Computed values

monoclinic Tl2CaPaTe4 (No. 10) was studied in r2SCAN+rVV10, where its enthalpy of formation equals -1.0 eV/atom.
triclinic Na2Ni(CO3)(PO4) (No. 1) was studied in r2SCAN+U, where its calculated E_g (insulating spin channel) equals 3.26 eV.
Within r2SCAN, orthorhombic Mg3RhGa (No. 63) is found to have a per-atom electron population of the occupied Rh(4d) states of 8.8, an E_F-referenced center of mass of the occupied Rh 4d partial DOS of -2.64 eV, a per-atom electron population of the occupied Ga(4s) states of 1.5, an E_F-referenced center of mass of the occupied Ga 4s partial DOS of -6.71 eV, a per-atom electron population of the occupied Ga(4p) states of 3.2 and an E_F-referenced center of mass of the occupied Ga 4p partial DOS of -2.86 eV.
La3HfBi5 (P63/mcm) was studied in r2SCAN+rVV10, where its average Bader volume per La atom equals 24.0 Å^3, its average Bader volume per Hf atom equals 17.3 Å^3 and its average Bader volume per Bi atom equals 36.4 Å^3.
tetragonal YMg6Ti (No. 123) was studied in r2SCAN, where its Y-site V_zz equals -2.63 ×10²¹ V/m², its Y-site field-gradient asymmetry parameter equals 0.00, its Ti-site V_zz equals -0.69 ×10²¹ V/m², its Ti-site field-gradient asymmetry parameter equals 0.00, its Ti quadrupolar coupling constant C_Q (absolute value) equals 4.15 MHz and its Ti NQR frequency ν_NQR (highest line) equals 0.889 MHz.
monoclinic NpPuN3 (No. 12) was studied in r2SCAN, where its electronic density of states N(E_F) with SO coupling equals 0.36 per eV per atom.
monoclinic KNaMnBr4 (No. 11) was studied in r2SCAN+U+rVV10 shifted to the HSE06 gap, where its RI at 589 nm (along b) equals 1.75, its refractive index n for 589 nm light polarised at 7° to the c axis equals 1.76 and its refractive index (589 nm, nearly ⊥ bc plane) equals 1.77.
Within r2SCAN, orthorhombic ZrAuInGa (No. 47) is found to have a per-atom electron population of the occupied In(5p) states of 2.1, an E_F-referenced center of mass of the occupied In 5p partial DOS of -3.83 eV, a per-atom electron population of the occupied Ga(4s) states of 1.2, an E_F-referenced center of mass of the occupied Ga 4s partial DOS of -6.37 eV, a per-atom electron population of the occupied Ga(4p) states of 2.2 and an E_F-referenced center of mass of the occupied Ga 4p partial DOS of -3.27 eV.